Computed values

| compound | space group | case | method | remark | result | experiment |
|---|---|---|---|---|---|---|
| ordered AlP0.75Sb0.25 | Cm | - | DFT (r2SCAN) | - | mean atomic volume 22.5 Å3/atom | - |
| beta-Li2SO4 | P21/c | - | r2SCAN+rVV10 | doubtful | hole effective mass mh* harmonically averaged over directions 6.824 m0 | - |
| Cd3SeTe2 (100) | I-4m2 | film thickness 9.0 Å | DFT (PBEsol) | - | CBM depth below vacuum 4.06 eV | - |
| BaAu2PbO4 (010) | C2/m | film thickness 3.8 Å | DFT (r2SCAN) | doubtful: it includes the strain energy of another functional's geometry | surface energy γ 0.40 J m-2 | - |
| AlSb | F-43m | - | GLLB-SC | - | calculated bandgap energy 2.06 eV | band gap 1.58 eV (zincblende, 300 K) |
| Cd2MgZn3O6 | Cm | - | MACE-MPA-0 (machine-learned potential) | - | enthalpy of formation -1.61 eV/atom | - |
| HfPtSe3Te | - | point defect P_Te (next to 1 Hf and 2 Pt) in a sheet, dopant: P, 25% | revPBE | doubtful | workfunction 4.96 eV | - |
| Heusler VMn2Al | Fm-3m | - | DFT (PBE) | doubtful | enthalpy of formation -0.33 eV/atom | - |
| α-Si3N4 | - | point defect C_N (site 2 of 4), 1 in every 16 substituted | revTPSS | doubtful: it includes the strain energy of another functional's geometry | substitution energy 3.15 eV | - |
| InGaZnO4 | R3m | point defect Sn_Ga, 1 in every 4 substituted | DFT (PBE) | - | a-axis lattice constant 3.407 angstrom; lattice parameter c 26.38 angstrom; average of the 5 shortest interatomic distances from the doping site 2.059 angstrom; volumetric strain based on volume per atom 3.704 % | - |
| PdNiGeSi | - | (010) film, about 12 Å thick (on the ordered crystal's own axes), with Pt for the outermost Ge | DFT (PBEsol) | - | mean density of states in a window of roughly ±0.2 eV centred on EF 0.533 states/eV per atom | - |
| diamond (C) | - | (110)-oriented surface, 8.8 Å film with H-terminated surfaces | hybrid DFT (HSE06) | - | CBM depth below vacuum 0.93 eV | - |
| Ta2VC3 | P-3m1 | - | MACE-MPA-0 (machine-learned potential) | - | K0 328 GPa | - |
| TiMoWSnS8 | P-1 | - | PET-MAD-S 1.6 (machine-learned potential) | - | enthalpy of formation -0.82 eV/atom | - |
| MoCrC2 (10-10) | P-3m1 | film thickness 7.3 Å | rev-vdW-DF2 | doubtful | workfunction 4.88 eV | - |
| ordered Mg0.125Cd0.125Zn0.75O | Cm | - | HSE06@PBE | - | calculated bandgap energy 2.53 eV | - |